Task: estimate the r2SCAN result for an Sb atom dissolved interstitially in amorphous TiN (relaxed from the largest voids, mean over sites) (remark: this method missed its lab check; a learned potential made the glass; other atoms move most in some hops; some hops don't start from their lowest state; the glass settled further at some sites; single hops understate the barrier to diffusion).
Answer: activation energy of the lowest-barrier elementary jump 1.90 eV

Task: estimate the PBEsol on r2SCAN geometries result for an Zr atom dissolved interstitially in amorphous Ru50Zr50 (relaxed from the largest voids, mean over sites) (remark: the same calculation in r2SCAN missed its lab check; a learned potential made the glass; other atoms move most in some hops; single hops understate the barrier to diffusion).
Answer: activation energy of the lowest-barrier elementary jump 1.23 eV

Task: estimate the r2SCAN result for an extra B atom in amorphous Hf41Si11N48 (relaxed from the largest voids, mean over sites) (remark: this method missed its lab check; a learned potential made the glass; single hops understate the barrier to diffusion).
Answer: activation energy of the lowest-barrier elementary jump 0.84 eV and E_sol at the saddle point of the easiest hop, referenced to bulk B 1.40 eV

Task: estimate the RPBE on r2SCAN geometries result for an Pt atom dissolved interstitially in amorphous Cu50Zr50 (relaxed from the largest voids, mean over sites) (remark: the same calculation in r2SCAN missed its lab check; a learned potential made the glass; other atoms move most in some hops; single hops understate the barrier to diffusion).
Answer: activation energy of the lowest-barrier elementary jump 0.83 eV

Task: estimate the RPBE on r2SCAN geometries result for an Sb atom dissolved interstitially in amorphous Ru72B28 (relaxed from the largest voids, mean over sites) (remark: the same calculation in r2SCAN missed its lab check; a learned potential made the glass; other atoms move most in some hops; single hops understate the barrier to diffusion).
Answer: activation energy of the lowest-barrier elementary jump 1.78 eV

Task: estimate the RPBE on r2SCAN geometries result for an extra V atom in amorphous Ti47N33O20 (relaxed from the largest voids, mean over sites) (remark: the same calculation in r2SCAN missed its lab check; a learned potential made the glass; single hops understate the barrier to diffusion).
Answer: activation energy of the lowest-barrier elementary jump 1.15 eV

Q: What does r2SCAN give for an Au atom dissolved interstitially in amorphous W39Si23N38 (relaxed from the largest voids, mean over sites) (remark: this method missed its lab check; a learned potential made the glass; the glass settled further at some sites; single hops understate the barrier to diffusion)?
A: The activation energy of the lowest-barrier elementary jump is 2.29 eV and the E_sol at the saddle point of the easiest hop, referenced to bulk Au is 3.04 eV.

Q: What does PBEsol on r2SCAN geometries give for an Li atom dissolved interstitially in amorphous W64B20N16 (relaxed from the largest voids, mean over sites) (remark: the same calculation in r2SCAN missed its lab check; a learned potential made the glass; the glass settled further at some sites; single hops understate the barrier to diffusion)?
A: The activation energy of the lowest-barrier elementary jump is 2.22 eV and the E_sol at the saddle point of the easiest hop, referenced to bulk Li is 1.81 eV.

Task: estimate the r2SCAN result for an additional vanadium atom in the amorphous Ta4N matrix (relaxed from the largest voids, mean over sites) (remark: this method missed its lab check; a learned potential made the glass; some hops end in hardly any well; single hops understate the barrier to diffusion).
Answer: activation energy of the lowest-barrier elementary jump 1.97 eV and E_sol at the saddle point of the easiest hop, referenced to bulk V 1.91 eV

Q: What does r2SCAN give for an Zr atom dissolved interstitially in amorphous Ta40W35Si25 (relaxed from the largest voids, mean over sites) (remark: this method missed its lab check; a learned potential made the glass; some hops don't start from their lowest state; other atoms move most in some hops; the glass settled further at some sites; single hops understate the barrier to diffusion)?
A: The activation energy of the lowest-barrier elementary jump is 1.97 eV and the E_sol at the saddle point of the easiest hop, referenced to bulk Zr is 3.32 eV.

Task: estimate the RPBE on r2SCAN geometries result for an additional vanadium atom in the amorphous Ru46W28N26 matrix (relaxed from the largest voids, mean over sites) (remark: the same calculation in r2SCAN missed its lab check; a learned potential made the glass; some hops end in hardly any well; the glass settled further at some sites; single hops understate the barrier to diffusion).
Answer: activation energy of the lowest-barrier elementary jump 0.91 eV and E_sol at the saddle point of the easiest hop, referenced to bulk V 0.27 eV

Task: estimate the r2SCAN result for an Sn atom dissolved interstitially in amorphous Ti35Al15N50 (relaxed from the largest voids, mean over sites) (remark: this method missed its lab check; a learned potential made the glass; other atoms move most in some hops; single hops understate the barrier to diffusion).
Answer: activation energy of the lowest-barrier elementary jump 2.09 eV and E_sol at the saddle point of the easiest hop, referenced to bulk Sn 3.94 eV